Calculated properties

* half-Heusler titanium nickel tin [No. 216], (111) slab, spin-restricted: r2SCAN+rVV10 surface energy 2.09 J/m2
* V2GeN [P63/mmc]: DFT (r2SCAN) energy of formation -0.81 eV/atom
* Mg2TeSe [R3m]: DFT (r2SCAN) lattice thermal conductivity along a at 300 K by the Boltzmann equation in r2SCAN 14.11 W/(m K), lattice thermal conductivity along b at 300 K by the Boltzmann equation in r2SCAN 14.11 W/(m K), lattice thermal conductivity along c at 300 K by the Boltzmann equation in r2SCAN 11.33 W/(m K), free path beyond which half of the heat is carried at 300 K by the Boltzmann equation in r2SCAN 99.8 nm, mean lattice thermal conductivity with one isotope of each element at 300 K by the Boltzmann equation in r2SCAN 14.00 W/(m K), share of the heat-carrying phonons' scattering that is by four-phonon collisions at 300 K by the Boltzmann equation in r2SCAN 14.7 %
* GaRu₂Tc [No. 225]: DFT (r2SCAN) shear modulus 120 GPa, Young's modulus 311 GPa
* P₂Rh₃ [No. 115]: r2SCAN+rVV10 shear modulus 71 GPa, Young's modulus 192 GPa
* Cu₆MnS₈Ta [No. 216]: Boltzmann equation in r2SCAN share of the lattice thermal conductivity that is tunnelling between modes at 300 K by the Boltzmann equation in r2SCAN 2.82 %, mean width of the phonons, as a share of their frequency, in r2SCAN at 300 K 2.7 %
* InO₆V₂ [No. 2]: r2SCAN+U energy of formation -2.26 eV/atom
* Fe4Al [I4/m]: DFT (r2SCAN) net moment 2.03 μB/atom